PBEsol+D3(BJ) run on gallium aluminum nitride Ga₂AlN₃ (space group I-4m2), -1.5% equibiaxial strain in (110) finished: mean atomic volume = 10.8 Å³ per atom
SevenNet-l3i5 (machine-learned potential) run on BiInSb2Te6 (space group Imm2) finished: mean atomic volume = 33.4 Å³ per atom
r²SCAN+rVV10 run on TaRuAgCu intermetallic (space group Pmmm) finished: mean atomic volume = 14.7 Å³ per atom
HSE06 run on Cd5S4Se (space group R3m) finished: mean atomic volume = 26.2 Å³ per atom